DFT results

Q: What does SCAN+rVV10 give for monoclinic Mg2HfZrSb4 (magnesium hafnium zirconium antimonide) (P2/m)?
A: The electronic density of states near the Fermi level (within about 0.2 eV) is 0.256 states/eV per atom.

Q: What does SCAN give for tetragonal Ru-Co-Pt-Al compound Ru4CoPtAl6 (P4/mmm) (-0.5% (001) biaxial strain)?
A: The calculated electronic band gap is 0.00 eV.

Q: What does DFT-PBEsol give for tetragonal RuGe2 (ruthenium germanide) (I4/mcm)?
A: The volume is 15.3 Å3/atom.

Task: estimate the DFT-PBEsol result for SrCa3Co2Ag2N2 (Fmmm).
Answer: formation energy -0.51 eV per atom

Q: What does HSEsol give for monoclinic Sc4AsS4 (C2/m)?
A: The volume is 19.7 Å3/atom.

Q: What does DFT-HSE06 give for orthorhombic Pb2Al2O5 (lead aluminum oxide) (Immm)?
A: The density is 4.872 g/cm3, the mean nearest-neighbour distance is 1.860 Å, the unit cell dimension a is 4.013 Å, the lattice constant b is 6.080 Å, the lattice constant c is 15.32 Å and the average of the 6 shortest interatomic distances from the Pb site is 2.570 Å.
As measured, Pb2Al2O5 (cubic) has a density of 6650 kg/m³.

Task: estimate the DFT-HSE06 result for tetragonal Sc-Fe-Ag compound Sc5FeAg4 (P4/mmm).
Answer: electronic density of states near the Fermi level (within about 0.2 eV) 0.527 states/eV per atom

Task: estimate the DFT-PBEsol result for GaScO3 (R3m).
Answer: formation energy -2.54 eV per atom

Q: What does DFT-r2SCAN give for monoclinic Ti2P2O9 (P21/c) (+1.6% strain along [010], no Poisson relaxation) (remark: doubtful)?
A: The electron effective mass is 5.78 m_e.

Task: estimate the DFT-PBEsol result for tetragonal Nb3C2 (niobium carbide) (P4/mbm).
Answer: elastic stiffness coefficient c33 461.6 GPa, elastic stiffness coefficient c44 148.9 GPa, Hill-averaged Poisson ratio 0.266, polycrystalline P-wave velocity 7.544 km/s, transverse elastic wave velocity in the polycrystal 4.259 km/s and Θ_D (elastic) 618.9 K

Q: What does AM05 give for trigonal Li14Mn2O9 (lithium manganese oxide) (P-3) (+3% (0001) biaxial strain)?
A: The maximum site-projected spin moment is 4.148 μ_B.

Q: What does PET-OMat-S (machine-learned potential) give for monoclinic MgCs2SiTeSe3 (Cm)?
A: The formation energy is -0.94 eV per atom.

Q: What does GW (G0W0 from r2SCAN) give for HP1-silicon disulfide (P21/c)?
A: The calculated min. direct gap is 5.263 eV.

Task: estimate the DFT-r2SCAN result for trigonal BaNiBiO6 (barium nickel bismuth oxide) (P312).
Answer: calculated electronic band gap 0.00 eV

Task: estimate the r2SCAN+D3(BJ) result for triclinic C8H14O6Se2 (P-1).
Answer: volume 9.1 Å3/atom

Q: What does r2SCAN+rVV10 give for monoclinic C6H6BrN (P21/m) (pressurized to 3 GPa) (remark: doubtful)?
A: The direction-averaged hole mass m_h (harmonic mean) is 3.054 m_e.

Task: estimate the DFT-PBEsol result for Ca4AsS2Cl (I4/mmm).
Answer: frequency of the lowest Γ-point optical mode (negative values denote imaginary frequencies) 101.6 cm^-1

Task: estimate the EV93 result for hexagonal Mn-Fe compound MnFe (P-6m2) (P-6m2-ordered, unlike-pair fraction 56%).
Answer: electronic density of states near the Fermi level (within about 0.2 eV) 1.241 states/eV per atom

Task: estimate the r2SCAN+rVV10 result for tetragonal PbSnZnSe3 (lead tin zinc selenide) (I4mm) (pressurized to 4 GPa).
Answer: volume 23.8 Å3/atom

Task: estimate the DFT-PBEsol result for hexagonal Pt-Cu-In compound PtCu6In (P-6m2) (pressurized to 5 GPa).
Answer: calculated electronic band gap 0.00 eV

Task: estimate the TPSS result for W2B (I4/mcm).
Answer: electronic density of states near the Fermi level (within about 0.2 eV) 0.580 states/eV per atom

Task: estimate the DFT-r2SCAN result for triclinic CdHgZn2Te2Se2 (P1) (lattice fixed to that of MgHgZn2Te2Se2).
Answer: calculated electronic band gap 0.85 eV

Q: What does DFT-PBEsol give for tetragonal Cr-Pt-Au compound CrPt4Au3 (I4/mmm)?
A: The electronic density of states near the Fermi level (within about 0.2 eV) is 0.771 states/eV per atom, the electron spin polarization in an energy window around E_F is 25.30 % and the maximum site-projected spin moment is 2.720 μ_B.

Q: What does DFT-PBEsol give for Cd3Y4Fe2 (P2/m) (spins ferromagnetic)?
A: The unit cell dimension a is 7.296 Å, the lattice constant b is 3.600 Å, the lattice constant c is 7.982 Å, the density is 6.721 g/cm3, the mean nearest-neighbour distance is 2.709 Å and the β (conventional cell) is 108.5 °.

Q: What does DFT-PBEsol give for hexagonal SmCo3B2 (samarium cobalt boride) (P6/mmm)?
A: The unit cell dimension a is 5.048 Å, the lattice constant c is 2.892 Å, the density is 9.075 g/cm3 and the mean nearest-neighbour distance is 2.193 Å.
When it is measured, a = 5.101 Å (298 K).

Task: estimate the rev-vdW-DF2 result for Kr (Fm-3m) (at 8 GPa).
Answer: volume 28.4 Å3/atom

Q: What does EAM (force field) give for orthorhombic Ta-W-Co compound Ta2WCo5 (Pmmm) (pressurized to 4 GPa) (remark: doubtful: it relaxed to a cell whose proportions differ from the given one's by over 8%)?
A: The volume is 12.8 Å3/atom.

Q: What does DFT-PBEsol give for hexagonal Sc-Pt-Al compound Sc6PtAl2 (P-62m)?
A: The electronic density of states near the Fermi level (within about 0.2 eV) is 1.467 states/eV per atom.

Q: What does DFT-HSE06 give for monoclinic Sc4As2Se3 (C2/m)?
A: The density is 4.510 g/cm3, the mean nearest-neighbour distance is 2.629 Å, the unit cell dimension a is 12.84 Å, the lattice constant b is 3.895 Å, the lattice constant c is 9.685 Å and the β (conventional cell) is 120.5 °.

Q: What does DFT-r2SCAN give for SrCoCuZn (R3m) (remark: doubtful: the cell is unstable against strain in DFT)?
A: The elastic stiffness coefficient c11 is 65.01 GPa, the elastic stiffness coefficient c12 is 129.2 GPa, the elastic stiffness coefficient c13 is 14.05 GPa, the elastic stiffness coefficient c33 is 88.71 GPa and the elastic stiffness coefficient c44 is -13.29 GPa.

Q: What does MGGAC give for EuOBr (P4/nmm) (+1.6% uniaxial strain along [001])?
A: The total magnetic moment per atom is 2.00 μB per atom.

Q: What does PET-OMAD-S (machine-learned potential) give for BaSr2Ti3O9 (P4/mmm) (+0.5% biaxial strain in the (100) plane)?
A: The volume is 12.1 Å3/atom.